Calculated properties

Q: What does HISS give for In3Al2P3Sb2 (R3m, no. 160)?
A: The electron effective mass is 0.13 m_e.

Task: estimate the r2SCAN result for Fr2AgGaF6 (Fm-3m, no. 225).
Answer: electron effective mass 0.42 m_e

Task: estimate the LDA result for ZnZrO3 (Pnma, no. 62).
Answer: electron effective mass 0.42 m_e

Q: What does HSEsol give for Cd4ZnS3Se2 (R3m, no. 160)?
A: The electron effective mass is 0.14 m_e.

Task: estimate the LDA result for BaCu2Te2 (P-3m1).
Answer: electron effective mass 0.33 m_e

Q: What does HLE17 give for Ca2HfZrGe2O10 (P-1)?
A: The electron effective mass is 0.66 m_e.

Q: What does PBEsol give for InGa4AlP6 (P3m1, no. 156)?
A: The electron effective mass is 0.18 m_e.

Task: estimate the PBEsol result for In2AlGaS4 (P1, no. 1).
Answer: electron effective mass 0.27 m_e

Q: What does TASK give for FrBr2 (C2/m, no. 12) (remark: doubtful)?
A: The electron effective mass is 1.66 m_e.

Q: What does r²SCAN+D3(BJ) give for Au2AsPSe8 (C2, no. 5)?
A: The electron effective mass is 0.61 m_e.

Q: What does LDA give for BaMgAsH (P4/nmm) (remark: doubtful)?
A: The electron effective mass is 0.57 m_e.

Q: What does r²SCAN+D3(BJ) give for CsNaCdSe2 (I-4m2, no. 119)?
A: The electron effective mass is 0.22 m_e.